| Compound | Space group | System | Functional | Remark | Result |
|---|---|---|---|---|---|
| Al(111) (clean surface) | - | ordered monolayer of the amine C12H27N (R-NH2 → RNH2*, R = dodecyl), 4.15 molecules per nm², 2 per cell | rev-vdW-DF2 | this kind of calculation missed its lab check; such changes were mostly too negative; a thicker slab binds a little more weakly; its size may be too small, as electrons may leak into the layer | work-function modification Δϕ due to the coating -2.47 eV |
| MgZnO2 | Pmc21 | interstitial Ag, an ordered alloy | r2SCAN | - | nearest-neighbor Ag-O distance (charge state +2) 2.00 Å; nearest-neighbor Ag-O distance (charge state +1) 2.15 Å |
| InAlP2 (P-4m2) with 6.25% C substitution for P (1.4×10²¹ cm⁻³) | - | ordered alloy, periodic array of neutral dopants, at the undoped r2SCAN lattice, no spin-orbit coupling | r2SCAN | not checked against measurements | change in energy on doping of the lowest level arising from the conduction band edge splitting 0.013 eV; unfolded spectral weight of the lowest component of the split conduction band minimum 74 %; ΔE of the second-lowest split CBM level (doped minus undoped) 0.222 eV; CB-edge spectral weight in the 2nd-lowest split level 15 %; shift of the third-lowest component of the split CBM relative to the undoped CBM 0.488 eV; spectral weight of the third-lowest CBM-derived level 9 % |
| the aqueous cleavage of the Si-O bond of Si(CH3)(OH)2-OSiH3 (a cluster model of a low-k organosilicate) by water | - | 6 further explicit waters, in pure water, associative path | ωB97M-V/SMD//B3LYP-D4 | this method missed its lab check | Gibbs free energy barrier at 25 °C (largest rise from the reactants or any preceding minimum) 103.7 kJ mol⁻¹; log10(k_Eyring/s⁻¹) per bond at 25 °C in pure water -5.4 |
| interstitial H near the a-Al2O3/a-InGa3Zn2O8 interface | - | 5.5 Å into the amorphous InGa3Zn2O8 from interface 2, bonded to 1 O at charge +1, bonded to 2 Ga at charge -1, Fermi level at the VBM of amorphous InGa3Zn2O8, against H2 molecules | r2SCAN | one site in one model; its depth differs with its charge; not checked against measurements | formation energy, charge state +1 -2.44 eV; formation energy, charge state -1 2.91 eV |
| amorphous ternary oxide containing indium and zinc in a mole ratio of 1 to 1 | - | O atom (neighbours Zn at 1.97 Å (which has 4 O), In at 2.09 Å (4 O), In at 2.16 Å (6 O), Zn at 2.23 Å (4 O); 2.84 Å from the defect) at an O vacancy (charge 0; the missing O was bonded to 3 In; nearest metals In at 2.0 Å, In at 2.3 Å, In at 2.6 Å, Zn at 3.2 Å and Zn at 3.3 Å) | r²SCAN with half a core hole | such values missed their lab check; a learned potential made the glass; it may ionize in a larger cell | shift in the O K-edge absorption threshold with respect to the same atom without the defect -0.75 eV; shift in the center of gravity of the O K-edge absorption relative to the same atom without the defect -0.16 eV |
| zircon-type ZrSiO4 | - | La–H defect pair (La(Zr)–H(i)), charge +1, spin 1/2, about C1 symmetry, nucleus: Si with 4 O at 1.61 to 1.67 Å, 2.99 Å from the atom with the most spin | DD-PBE0 on HSE06 geometries | this charge is never the stable one | spin-up minus spin-down electron count in the atom's Voronoi cell -0.005 electrons |
| gas-phase dissociation Zr(NMe2)3(OSiH3) → Zr(NMe2)3 + SiH3O | - | - | ωB97M-V//ωB97X-D3(BJ) | not checked against measurements | bond strength (BDE, 0 K) 5.87 eV |
| amorphous ternary oxide containing gallium and zinc in a mole ratio of 5 to 1 | - | O atom (bonded to 3 Ga at 1.83 to 2.00 Å), defect-free, quenched sample 4 | r²SCAN with semicore states | such values missed their lab check; a learned potential made the glass; the sign means little, as η is near 1 | C_Q(¹⁷O) 4.34 MHz |
| silicon-I | - | Ti at an interstitial site (Ti(i)), charge 0, spin 1, about C3v symmetry, nucleus: Si with 4 Si at 2.35 to 2.36 Å, 4.52 Å from the atom with the most spin, mean of 3 alike | r²SCAN on HSE06 geometries | the ground state is unsure; the isotropic part lacks core polarization | A_iso(²⁹Si) 7.93 MHz; anisotropic ²⁹Si hyperfine constant b (A∥ = a + 2b) -0.18 MHz |
| amorphous InGaZnO4 surface with 6.9 OH groups per nm² | - | band of the bend of OH bonded to Ga and In (mixed with the antisymmetric deformation of SiH3 bonded to O; the higher in wavenumber of 2 such; 2 modes per cell) at the reacting site before the step O-H* + O-SiH3* → (O)2SiH2* + H2 (earlier: SiH3(NiPr2) binds at O-H and loses NiPr2 as HNiPr2), 1.2 nm² cell | rev-vdW-DF2 | such values missed their lab check in r2SCAN+rVV10; one small patch, and a learned potential made the glass | mean harmonic wavenumber weighted by IR intensity 941 cm-1 |
| rock-salt magnesia | - | B–Li defect pair (B(Mg)–Li(Mg)), charge 0, Cs symmetry, local vibrational mode: the 2nd highest of 4 | PBEsol at r²SCAN's lattice | its lab check passed, but had no case like this | harmonic frequency ω 1083 cm-1 |
| otherwise bare Si0.5Ge0.5(001)-2×1 surface, biaxially strained by −2.0% to match the in-plane lattice of Si | - | reaction PH* → P* + H* (decomposition of an adsorbed fragment; the group's H moves to a surface Si atom that is two bonds from its site) bridging the two atoms of one dimer (Si and Si), 2.36 nm² cell | r²SCAN+rVV10 | not checked against measurements; one random arrangement of the alloy | energy change of the reaction 0.03 eV |
| monoclinic hafnium dioxide | P21/c, No. 14 | N–Sc defect pair (N(O)–Sc(Hf)), charge +1, spin 1/2, on the O site with 3 Hf at a mean 2.08 Å, about C1 symmetry, nucleus: O with 2 Hf at 2.02 to 2.10 Å and 1 Sc at 2.10 Å, 2.63 Å from the atom with the most spin | PBEsol on HSE06 geometries | - | Fermi contact hyperfine coupling a_iso of ¹⁷O -3.80 MHz; ¹⁷O anisotropic HFCC A_aniso (A∥ = A_iso + 2A_aniso) -5.21 MHz; C_Q(¹⁷O) 0.31 MHz; spin-up minus spin-down electron count in the atom's Voronoi cell 0.036 electrons |
| (2×1)-reconstructed Ge(100) surface with one Ge–OH and one Ge–H per dimer, all Ge–OH on the same side of the row | - | surface O atom (bonded to 2 H and Ge; donating an H bond to Cl, donating an H bond to O; 0.1 Å below the adsorbate-free surface's top heavy atom) beside reacted Cl2 (split into Cl (on Ge) and Cl (with no bond to the surface)), coverage 0.78 per nm² | HSE06 ΔSCF on r²SCAN+rVV10 geometries | other products may be lower | E_B(O 1s) (adsorbate-free surface E_vac = 0, calibrated to one experimental line) 538.24 eV |
| reaction Co(tmeda)Cl2* → Co(tmeda)Cl* + Cl* on Si-terminated CoSi2(111) precovered with 8.1 H per nm² | - | 1.49 nm² cell, tmeda: tetramethylethylenediamine | harmonic transition-state theory on r²SCAN+rVV10//rev-vdW-DF2 | the same calculation in rev-vdW-DF2 missed its lab check on clean surfaces' barriers; the layer has a lower arrangement that the search missed; the barrier may be far too high, as the path may not begin at the reactant's lowest pose; the barrier may be far too high, as the top wasn't joined to the reactant; no saddle, as the path falls straight to the products; may be too fast, as any rise to the separated fragments isn't counted | log10 of the unblocked reaction probability per gas-surface encounter at 300 °C (no blocking by the layer) 0.0 |
| (001)-oriented anatase TiO2 after surface hydroxylation (4.7 × 10¹⁴ terminal OH groups/cm²) | - | C atom (in C2H7O3Ti; bonded to 3 H and O; one of 2 alike) of the adsorbed product of the step O-Ti(OMe)3* + H2O → O-Ti(OH)(OMe)2* + MeOH (earlier: Ti(OMe)4 monomer binds at O-H and loses OMe as MeOH), coverage 0.78 per nm² | r²SCAN ΔSCF on r²SCAN+rVV10 geometries | its lab check passed, but had no case like this; the real surface's full reconstruction is left out; the product may have lower forms | E_B(C 1s) (adsorbate-free surface E_vac = 0, calibrated to one experimental line) 291.60 eV |
| amorphous In-Ga oxide (In:Ga = 1:2) | - | O atom (bonded to 1 In and 2 Ga at 1.83 to 2.16 Å), defect-free, quenched sample 8 | r²SCAN with semicore states | such values missed their lab check; a learned potential made the glass | C_Q(¹⁷O) 5.11 MHz |
| zinc-blende ZnS(110) with one H2S per top-layer Zn, one third dissociated to SH + H | - | In atom (in C2H6In; bonded to 2 C, and to 2 S of the surface) of the adsorbed product of the step S-H* + InMe3 → S-InMe2* + CH4, coverage 0.82 per nm² | HSE06 ΔSCF on r²SCAN+rVV10 geometries | its lab check passed, but had no case like this; the surface is metastable, as it has a lower form; its calibration, in a metal, may not carry over; the product may have lower forms | E_B(In 3d5/2) (adsorbate-free surface E_vac = 0, calibrated to one experimental line) 449.44 eV |
| hydroxylated bixbyite In2O3(111) surface with 3.4 bridging OH groups per nm² | - | C atom (in C2H5O; bonded to 2 H, O and C) of the adsorbed product of the step OH* + EtOH → OEt* + H2O, coverage 0.56 per nm² | HSE06 ΔSCF on r²SCAN+rVV10 geometries | not checked against measurements; the product may have lower forms | C 1s CLS relative to the free EtOH molecule, C bound to 2 H, O and C -1.82 eV |
| tetragonal strontium titanium oxide | - | Os atom occupying a Ti lattice site (Os(Ti)), charge -1, spin 1/2, about C4h symmetry, nucleus: O with 1 Ti at 1.90 Å, 1 Os at 1.99 Å and 2 Sr at 2.70 Å, 1.99 Å from the atom with the most spin, mean of 4 alike | DD-PBE0 on HSE06 geometries | some of the distortion may be the host's own | Fermi contact hyperfine coupling a_iso of ¹⁷O -0.66 MHz; ¹⁷O anisotropic HFCC A_aniso (A∥ = A_iso + 2A_aniso) -6.98 MHz; C_Q(¹⁷O) -3.08 MHz; spin-up minus spin-down electron count in the atom's Voronoi cell 0.060 electrons |
| adsorbate-free Ru (0001) facet | - | C atom (in C14H18Ru; bonded to H and 2 C, and to Ru of the surface; C-C 1.43 to 1.47 Å, C-surface Ru 2.19 Å) of reacted Ru(EtCp)2 (rearranged), coverage 0.99 per nm² | PBEsol ΔSCF on r²SCAN+rVV10 geometries | not checked against measurements; other products may be lower | core-level C 1s binding-energy shift (relative to C bonded to H, 2 C and Ru in gaseous Ru(EtCp)2, the lower in binding energy of 2 such, after adding the adsorbate-free surface's work function) -0.89 eV |
| amorphous InGaZnO_x (In/Ga/Zn molar ratio 1/3/6) | - | nearest metal to an H on metal at an O vacancy holding one H (charge -1; with two electrons trapped on metals) | HSE06 ΔSCF on r²SCAN geometries | not checked against measurements; a learned potential made the glass; without the cell's charged background, about 0.2 eV higher per unit of positive charge; some sites may ionize in a larger cell; some sites include a lasting rearrangement of the glass; most sites are probably less stable than at charge +1 | site-averaged Zn 2p CLS (16 Zn sites, site BE minus mean Zn BE in the defect-free film) 0.07 eV; Zn 2p BE shift vs. the defect-free film's Zn mean (lowest of 16 Zn sites) -0.36 eV; Zn 2p binding energy minus its mean over Zn atoms in the defect-free film, highest of 16 sites where the atom in question is Zn 0.45 eV |
| (100)-oriented LiF surface | - | ligand transfer F* + BFCl2 → Cl* + BF2Cl, which hands Cl to a top Li atom (originally bonded to 5 F), 1.18 nm² cell | HSE06-D3(BJ)//r²SCAN+rVV10 | not checked against measurements | ΔE_min of the bound states found relative to the separated reactants -1.44 eV; ΔE from the most strongly bound state found to the isolated products 0.95 eV |
| a free-standing (111) film of 6 cation layers cut from polar orthorhombic (Pca21) HfO2 | - | polar axis c, with 1 × (OH⁻ added on the positive face and H⁺ added on the negative face), doped with 1 Al for Hf and 1 interstitial H per 45 Å² cell, dopants in the outermost cation layer at the polarization's positive face | r²SCAN+rVV10 | this method missed its lab check | solute segregation energy E_segr from the film's mid-thickness (negative for favourable segregation) -1.446 eV per Al |
| hydroxylated α-Al2O3(0001), with 15.3 bridging OH per nm², then modified (OH replaced by Cl: 15.3 per nm²) | - | recoil ejection of Al2Cl5 from the surface, kick along the outward normal to the group Al2Cl5 as a whole, which has 2 Al-Cl bonds to the surface and whose Al lies 1.71 Å below the highest atom, 1.37 nm² cell at 0 K | HSE06 on r²SCAN geometries | not checked against measurements | neutral Al2Cl5 removal energy at frozen geometry 4.88 eV |
| otherwise clean InP(110) surface | - | reaction Ga(CH3)2* → GaCH3* + CH3* (decomposition of an adsorbed fragment; the group's CH3 moves to a surface In atom that is bonded to its site, and its Ga atom bonds to a surface P atom that is two bonds from its site) at two bonded surface atoms (In-CH3 and P-Ga(CH3)2), 1.47 nm² cell | HSE06-D3(BJ)//r²SCAN+rVV10 | r2SCAN+rVV10 missed its lab check on barriers | barrier height 0.83 eV; reverse barrier height E_b,rev 0.46 eV |
| the reaction MoOCl4* → MoOCl3* + Cl* on Mo(110) precovered with 8.0 Cl per nm² | - | 1.12 nm² cell | harmonic transition-state theory on RPBE//rev-vdW-DF2 | the layer rearranges into a higher form than its reference, and a lower one may exist; any barrier to entering the layer is left out; only an estimate, as no saddle converged | log10 of the unblocked reaction probability per gas-surface encounter at 300 °C (no blocking by the layer) -20.0 |
| wurtzite ZnS doped with 50% Mg on the cation sites | - | stress-free, one quasi-random Zn24Mg24S48 cell, single domain | r²SCAN+rVV10 | not checked against measurements | 33 component of the piezoelectric strain tensor d 6.5 pm/V; 31 component of the piezoelectric strain tensor d -3.3 pm/V; 15 component of the piezoelectric strain tensor d -7.9 pm/V; thin-film piezoelectric coefficient d33,f along c, substrate-clamped 3.83 pm/V |
| iron-doped AlN, rocksalt phase, doping level 4.17% of cation sites | - | stress-free, one quasi-random Al46Fe2N48 cell | r²SCAN+rVV10 | this method missed its lab check | total energy difference with respect to the wurtzite phase 305.5 meV per formula unit |
| wurtzite aluminum nitride | - | Li–Ti defect pair (Li(Al)–Ti(Al)), charge +1, spin 1, about C1 symmetry | PBEsol on HSE06 geometries | the ground state is unsure | total aluminum spin population 0.04 electrons; total lithium spin population 0.07 electrons; total nitrogen spin population 1.90 electrons; total titanium spin population 0.00 electrons |
| dangling-bond center P2O≡In• near the interface between Al2O3 and an In-terminated InP(001) substrate | - | 0.5 Å into the InP from interface 1, the upper cation-terminated (001) face of InP against Al2O3, total charge +1, reaction: In-H → bare In + H in a nearby bond | HSE06 | one path at one site in one model; the bonds that change differ from those named; not checked against measurements | back-reaction barrier, E_b,rev 0.74 eV |